According to LDA, a bilayer of H-MoSeTe (Se-Mo-Te from the bottom) in AbA BaB stacking (sites lettered from the bottom, anions in capitals) (remark: not checked against measurements) has an interlayer spacing d (between the facing atomic planes) of 3.154 Å, an electrostatic potential step Δφ across the slab (vacuum above minus below) of 1259.1 mV, an in-plane rigid-layer mode frequency of 20.2 cm^-1 and an interlayer breathing mode frequency in the rigid-layer approximation of 30.7 cm^-1.

According to rev-vdW-DF2, a bilayer of GaSe-type Ga2SeTe (Se-Ga-Ga-Te from the bottom) in AbbA BccB stacking (sites lettered from the bottom, anions in capitals) (remark: not checked against measurements; sensitive to the choice of valence shells) has an interlayer spacing d (between the facing atomic planes) of 3.280 Å.